According to r2SCAN with HSE06 band edges, Ag on Si(111) has a Schottky barrier to the conduction band of 0.67 eV and a Schottky barrier to the valence band of 0.45 eV. Experiment gives Ag on Si a Schottky barrier for electrons of 0.78 eV (single crystal, (111) face, n-type, cleaved surface, C-V) and a Schottky barrier for holes of 0.54 eV (single crystal, (111) face, p-type, substrate heated during metal deposition, I-V). According to r2SCAN+rVV10, cubic MgAg(100) on a tetragonal Mg<sub>2</sub>NF(001) substrate (remark: this method failed a lab check: work of separation) has a work of interfacial separation of 0.91 J m⁻². At the r2SCAN+rVV10 level, Cmcm CaTi2O4(001) on P213 RuSi(100) shows a shortest film–substrate distance of 2.04 Å and an interfacial dipole of -1.86 eV. According to r2SCAN+rVV10, I41/amd ZrSiO4(100) on Fm-3m TaC(100) (remark: this method missed its lab check) has a static dielectric constant κ of the film's parent bulk crystal perpendicular to the interface of 12.5 and a surface-normal component of the film material's bulk electronic dielectric tensor of 3.83.